Simulation summary

Calculations on Cr1 Ni6 Si1 [P4/mmm] with MS0 (remark: doubtful) yield a formation energy per atom of -0.18 eV per atom.
Calculations on Au7 Ge1 [Fm-3m] with GGA-PBEsol yield a formation energy per atom of 0.04 eV per atom.
With DFT-LDA, we obtain for Mn4FePtNi4 [P4/m] a formation energy per atom of 0.14 eV per atom.
Calculations on Gd2YMn4Sn4 [Immm] with GGA-PBEsol (remark: not the ground state) yield a formation energy per atom of -0.29 eV per atom.
With r2SCAN+rVV10, we obtain for Ge1 Pt3 Y1 [P4mm] a formation energy per atom of -0.99 eV per atom.
Calculations on C2 V2 Zr1 [Immm] with RPA@r2SCAN yield a formation energy per atom of -0.68 eV per atom.
With GGA-PBEsol, we obtain for Cd3 Ge1 S3 Te1 [Amm2] a formation energy per atom of -0.40 eV per atom.
With HSE, we obtain for As1 Rh2 Si1 [Pmc2_1] a formation energy per atom of -0.91 eV per atom.
Calculations on Al3 Co3 Cu1 Ir1 [P4mm] with GGA-PBEsol yield a formation energy per atom of -0.31 eV per atom.
With LAK, we obtain for Bi1 Ca2 O6 Ru1 [C2/m] (remark: doubtful: it includes the strain energy of another functional's geometry) a formation energy per atom of -2.11 eV per atom.
With GGA-PBEsol, we obtain for S2 V1 Zr1 [Pmma] a formation energy per atom of -1.32 eV per atom.
With GGA-PBEsol, we obtain for Be1 Mg1 Mn2 Te4 [Cm] a formation energy per atom of -0.22 eV per atom.
Calculations on Pd2 Pt5 Zn1 [I4/mmm] with HSE (remark: doubtful: it includes the strain energy of another functional's geometry) yield a formation energy per atom of -0.27 eV per atom.
Calculations on Ba2ZrO2Se2 [I4/mmm] with HSE yield a formation energy per atom of -2.66 eV per atom.
With r²SCAN, we obtain for Ni3 Pt4 Rh1 [I4/mmm] (remark: doubtful: it includes the strain energy of another functional's geometry) a formation energy per atom of -0.09 eV per atom.
With r²SCAN, we obtain for Au4 Pd3 Ta2 [C2/m] a formation energy per atom of -0.25 eV per atom.
Calculations on Au2 La1 Li2 [I4/mmm] with r²SCAN yield a formation energy per atom of -0.66 eV per atom.
Calculations on S1 Se1 Zr2 [Aem2] with PET-OMat-S (machine-learned potential) yield a formation energy per atom of -1.34 eV per atom.
Calculations on MnP2 [P6/mmm] with RPA@PBEsol (remark: not the ground state; doubtful: it includes the strain energy of another functional's geometry) yield a formation energy per atom of 0.42 eV per atom.
With r²SCAN, we obtain for LiBiSi2O6 [R3] a formation energy per atom of -2.22 eV per atom.
Calculations on Cs2KInCl4 [Cm] with HSE yield a formation energy per atom of -1.75 eV per atom.
Calculations on NbMoTi2O8 [C222] with GGA-PBEsol yield a formation energy per atom of -2.67 eV per atom.
With GGA-PBEsol, we obtain for CdBeZn2S4 [I-42m] a formation energy per atom of -0.84 eV per atom.
Calculations on Hf5 Ir4 Rh1 [P4/mmm] with r2SCAN-L (remark: doubtful: it includes the strain energy of another functional's geometry) yield a formation energy per atom of -0.91 eV per atom.